Computed values

With DFT (LDA), we obtain for BiCaMn₂Sb (space group P3m1) a maximum site-projected spin moment of 3.266 μB.